When undoped HfO2 (amorphous) is measured, the band gap is 5.7 eV (electron energy loss spectroscopy).
Q: What does HSE06@PBE give for N_O (site 3 of 3) in orthorhombic HfO2 (space group P21212, #18) (12.5% N doping) (remark: doubtful)?
A: The computed largest eigenvalue gap in the neighborhood of the Fermi level is 2.634 eV.

Q: What does MACE-MPA-0 (machine-learned potential) give for neutral N_i in monoclinic GeSi5N8 (space group Pm, #6) (28-atom cell, chemical potentials of the pure elements)?
A: The defect formation enthalpy ΔHf is 4.6 eV.

Task: estimate the DFT-LDA result for the (010) surface of Al2InGaTe3Se (space group Immm) (5.8 Å film).
Answer: work function Φ 4.4 eV

Q: What does GGA-PBEsol give for Mg2SnSiO6 (space group R3)?
A: The me* is 0.37 m₀.

Task: estimate the GGA-PBE result for Ge_Si (next to 6 Co, 1 Rh and 6 Si) in rhombohedral RhCo3Si4 (space group R3, #146) (substituted fraction x = 1/16).
Answer: ΔE_sub 0.8 eV

Q: What does rVV10 give for neutral V_W (next to 6 S) in hexagonal WSTe (space group P-6m2, #187) (supercell size: 36 atoms) (remark: doubtful)?
A: The net μ_spin per cell is 0.458 μB and the highest spin moment of any atom is 0.069 μB.

Q: What does GGA-PBE give for a (10-10) slab of trigonal PbSn2SSe2 (space group P-3m1, #164) (14.5 Å thick)?
A: The E_vac − E_CBM is 4.0 eV.

Q: What does SCAN give for tetragonal Cs2Ag2TiTe4 (space group P42/mcm, #132) (remark: doubtful: it includes the strain energy of another functional's geometry)?
A: The ΔHf is -0.8 eV per atom.